Simulation summary

orthorhombic HgP$_{2}$ in Pna2$_{1}$ / HSE06 hybrid DFT / calculated widest DOS gap near the Fermi level E$_{F}$: 1.936 eV / calculated HOMO-LUMO gap: 1.936 eV
HfTeSe$_{4}$, Y$_{\mathrm{Hf}}$ defect in a sheet, doped with 16.7% yttrium / r2SCAN meta-GGA (remark: doubtful) / vacuum work function: 6.09 eV
YPdGe2 in Cmcm / mBEEF (remark: doubtful: it includes the strain energy of another functional's geometry) / formation energy per atom: -0.85 eV atom⁻¹
tetragonal LaPd$_{2}$Ga$_{2}$ in P4/nmm, (1 0 0) slab, 4.4 Å thick film / r2SCAN meta-GGA / nearest-neighbor distance averaged over all atoms: 2.605 Å / vertical distance between the film's topmost and bottommost nuclei: 2.688 Å / shortest interatomic distance d$_{min}$: 2.519 Å
triclinic CuClI in P-1, (1 0 0) slab, 16.2 Å thick film / HISS / vacuum work function: 6.84 eV
tetragonal Sc$_{3}$Ir$_{2}$Sn in P4/mmm, (1 0 1) slab, 9.0 Å thick film / r2SCAN meta-GGA / vacuum work function: 3.52 eV
trigonal HfCo$_{2}$P$_{2}$ in P-3m1, V$_{\mathrm{Co}}$[0] defect, 30-site supercell / DFT (PBEsol) / density of states within about 0.4 eV of the Fermi energy: 0.699 states/eV per atom
monoclinic Nb$_{5}$CrCN$_{5}$ in Pm, Ta$_{\mathrm{Nb}}$ defect (site 2 of 5), substitution level 1/10 / HISS (remark: not the ground state) / net spin magnetization integrated over the cell: 6.736 μB / maximum atom-resolved spin moment: 3.052 μB
tetragonal WCo$_{5}$Al$_{4}$ in P4/mmm, (1 1 0) slab, 7.8 Å thick film / HSE06 hybrid DFT (remark: doubtful: it includes the strain energy of another functional's geometry) / surface energy: 2.75 J m⁻²
ZrTiSe4 in P2/m / DFT-LDA / density of states within about 0.4 eV of the Fermi energy: 0.288 states/eV per atom
rhombohedral CaRuO$_{3}$ in R-3c / DFT (PBEsol) / softest optical mode frequency at q = 0 (negative if unstable): 64.86 cm^-1
orthorhombic PtAuGa$_{2}$ in Pmc2$_{1}$ / optB86b-vdW (remark: doubtful: it includes the strain energy of another functional's geometry) / formation energy per atom: -0.44 eV atom⁻¹
rhombohedral ordered K$_{0.8}$Na$_{0.2}$At in R-3m, (11-20) slab, 5.0 Å thick film / HSEsol / calculated minimum direct band gap: 3.950 eV
monoclinic TiMo$_{3}$S$_{2}$Se$_{6}$ in Cm / r2SCAN+D3(BJ) / density of states within about 0.4 eV of the Fermi energy: 0.291 states/eV per atom
orthorhombic ordered Sn$_{0.5}$Ge$_{0.5}$C in Amm2 / DFT-LDA (remark: doubtful: it includes the strain energy of another functional's geometry) / E$_{mix}$ (ref. GeC and SnC, both Cmmm): 46.36 meV atom⁻¹
rhombohedral Cu$_{2}$Ni$_{3}$Ge$_{2}$ in R-3m, V$_{\mathrm{Cu}}$[0] defect, pure-element reservoirs, 28-atom supercell / PET-OMAD-S (machine-learned potential) / E$_{f}$: 0.70 eV
monoclinic AgCu$_{8}$In$_{3}$ in Cm / HSE06 hybrid DFT / density of states within about 0.4 eV of the Fermi energy: 0.309 states/eV per atom
bridgmanite (MgSiO3) in Pnma, Cu substituting for Mg, 1 in 8 / HSE06 hybrid DFT / substitution energy: 5.05 eV
MgScZr2 in Pmm2 / MVS / density of states within about 0.4 eV of the Fermi energy: 0.908 states/eV per atom
tetragonal RuPt in P4/nmm / MACE-MPA-0 (machine-learned potential) / cell volume per atom: 14.8 Å³ per atom
orthorhombic BiAlO$_{3}$ in Pcca, (0 0 1) slab, 19.6 Å thick film / WC (remark: doubtful: it includes the strain energy of another functional's geometry) / surface energy: 1.54 J m⁻²
monoclinic Bi$_{2}$SSeI$_{2}$ in Pm, two-dimensional (2D) nanosheet, number of layers: 2 / rVV10 (remark: doubtful) / EA: 4.72 eV
KGdS2 in R-3m, N substituting for S, 12.5% N / PBEsol+SOC (remark: doubtful) / net spin magnetization integrated over the cell: 26.83 μB / maximum atom-resolved spin moment: 6.732 μB / magnitude of the largest atomic orbital magnetic moment: 0.027 μB
tetragonal Nb$_{2}$PdSi$_{2}$ in P4/mbm, (1 0 0) slab, 12.8 Å thick film / r2SCAN meta-GGA / surface energy: 2.46 J m⁻²